formula & system & method & remark & C_Q(¹¹⁵In) [MHz] \\
\hline
amorphous In$_{2}$O$_{3}$ (a-In$_{2}$O$_{3}$) & In atom (bonded to 7 O; 3.68 Å from the defect) at an O vacancy (charge +2; the missing O was bonded to 3 In; nearest metals In at 2.2 Å, In at 2.6 Å, In at 2.7 Å, In at 3.4 Å and In at 3.7 Å) & HSE06 on r2SCAN geometries & such values missed their lab check, which had only other elements; a learned potential made the glass; includes a lasting rearrangement of the glass & 40 \\